Calculated properties

A (010) slab of MnFe₃Co₂ intermetallic (space group Cmmm) (6.0-Å-thick slab) was studied in PET-OMat-S (machine-learned potential), where its surface energy equals 2.41 J/m2. Within r2SCAN+D3(BJ), a (001) slab of PtPd₂Cu intermetallic (space group Cmcm) (7.6-Å-thick slab) is found to have a surface energy of 2.28 J/m2. Within SCAN+rVV10, a (010) slab of Y₂Se₂Te (space group Immm) (8.4-Å-thick slab) (remark: doubtful: it includes the strain energy of another functional's geometry) is found to have a surface energy of 0.50 J/m2. The (11-20) surface of PtNiO2 (space group R-3m) (5.7 Å film) was studied in PBEsol (remark: not the ground state), where its surface energy equals 1.38 J/m2. Within MACE-MPA-0 (machine-learned potential), a (110) slab of strontium platinum oxide SrPtO₃ (space group Cmcm) (9.2-Å-thick slab) is found to have a surface energy of 1.24 J/m2. Within PBEsol, a (110) slab of MoRh₃Al₂ intermetallic (space group P4/mmm) (4.0-Å-thick slab) is found to have a surface energy of 2.49 J/m2. Within PET-OMat-S (machine-learned potential), a (110) slab of manganese aluminum silicide MnAlSi (space group I4mm) (8.5-Å-thick slab) is found to have a surface energy of 1.71 J/m2. A (110) slab of MgHfZrZn intermetallic (space group P4mm) (10.9-Å-thick slab) was studied in PET-OMat-S (machine-learned potential), where its surface energy equals 1.34 J/m2. Within LDA, a (100) slab of Zr₂Co₂Au intermetallic (space group P4/mbm) (6.9-Å-thick slab) (remark: doubtful: it includes the strain energy of another functional's geometry) is found to have a surface energy of 2.53 J/m2. Within r2SCAN, a (110) slab of Ta₅Ru₃ intermetallic (space group P4/mmm) (4.5-Å-thick slab) is found to have a surface energy of 2.54 J/m2. Within HSE06, a (001) slab of CoAsTe (space group P2₁3) (11.8-Å-thick slab) is found to have a surface energy of 0.91 J/m2. A (111) slab of palladium nickel nitride Pd₂Ni₆N (space group Fm3̄m) (4.2-Å-thick slab) was studied in r2SCAN, where its surface energy equals 1.93 J/m2. Within PBEsol, a (010) slab of IrNi₅ intermetallic (space group Cm) (3.8-Å-thick slab) is found to have a surface energy of 2.77 J/m2. Within r2SCAN, a (110) slab of ZrPdNiSn intermetallic (space group F4̄3m) (9.1-Å-thick slab) is found to have a surface energy of 1.42 J/m2. Within HSE06, a (101̄0) slab of Mg₃Y₃IrZn₂ intermetallic (space group P6̄2m) (6.2-Å-thick slab) (remark: doubtful: it includes the strain energy of another functional's geometry) is found to have a surface energy of 1.10 J/m2. Within HSE06, a (112̄0) slab of NaGeBiTe₃ (space group P3m1) (8.6-Å-thick slab) is found to have a surface energy of 0.22 J/m2. Within r2SCAN, the (001) surface of Y2Al3Si2 (space group C2/m) (6.4 Å film) is found to have a surface energy of 1.22 J/m2. Within r2SCAN+D3(BJ), a (001) slab of Ra₂GeO₄ (space group I4/mmm) (6.7-Å-thick slab) is found to have a surface energy of 0.42 J/m2. Within r2SCAN, a (112̄0) slab of KClF₂ (space group R3̄m) (13.0-Å-thick slab) is found to have a surface energy of 0.19 J/m2. A (101̄0) slab of Mn₃Sn intermetallic (space group P6₃/mmc) (13.9-Å-thick slab) was studied in PET-OMat-S (machine-learned potential), where its surface energy equals 1.16 J/m2. A (110) slab of Y₄CN (space group Imma) (5.0-Å-thick slab) was studied in LDA (remark: doubtful: it includes the strain energy of another functional's geometry), where its surface energy equals 1.20 J/m2. A (112̄0) slab of RuCo₂PtAl₄ intermetallic (space group R3̄m) (10.3-Å-thick slab) was studied in HSE06 (remark: doubtful: it includes the strain energy of another functional's geometry), where its surface energy equals 2.15 J/m2. A (112̄0) slab of CuGeAsSe (space group R3m) (7.9-Å-thick slab) was studied in HSE06 (remark: doubtful: it includes the strain energy of another functional's geometry), where its surface energy equals 0.48 J/m2. The (110) surface of In2SbBi (space group I-42d) (4.7 Å film) was studied in PET-OMAD-S (machine-learned potential), where its surface energy equals 0.33 J/m2.